Simulation summary

Calculations on the gas-phase reaction GaMe2(CF3) → GaMe(CF3) + Me with PBE0-D3(BJ) yield a Ga-L bond length in the reactant (L = leaving ligand, bound through C) of 1.946 Å, a total Wiberg-Mayer bond order to the leaving ligand of 0.90, a relaxed bond force constant k_relaxed for the bond that dissociates of 241 N/m, a Bader charge of the leaving ligand in the reactant of -0.39 e and an electronic bond dissociation energy without fragment relaxation of 362 kJ/mol.
With PBE0-D3(BJ), we obtain for the gas-phase reaction GaHMe2 → GaHMe + Me a Ga-L bond length in the reactant (L = leaving ligand, bound through C) of 1.959 Å, a total Wiberg-Mayer bond order to the leaving ligand of 0.90, a relaxed bond force constant k_relaxed for the bond that dissociates of 232 N/m, a Bader charge of the leaving ligand in the reactant of -0.43 e and an electronic bond dissociation energy without fragment relaxation of 359 kJ/mol.
With PBE0-D3(BJ), we obtain for the gas-phase reaction GaMe2(SiH3) → GaMe(SiH3) + Me a Ga-L bond length in the reactant (L = leaving ligand, bound through C) of 1.965 Å, a total Wiberg-Mayer bond order to the leaving ligand of 0.90, a relaxed bond force constant k_relaxed for the bond that dissociates of 225 N/m, a Bader charge of the leaving ligand in the reactant of -0.42 e and an electronic bond dissociation energy without fragment relaxation of 348 kJ/mol.
Calculations on the gas-phase reaction GaMe(OH)2 → Ga(OH)2 + Me with PBE0-D3(BJ) yield a Ga-L bond length in the reactant (L = leaving ligand, bound through C) of 1.934 Å, a total Wiberg-Mayer bond order to the leaving ligand of 0.88, a relaxed bond force constant k_relaxed for the bond that dissociates of 252 N/m, a Bader charge of the leaving ligand in the reactant of -0.35 e and an electronic bond dissociation energy without fragment relaxation of 361 kJ/mol.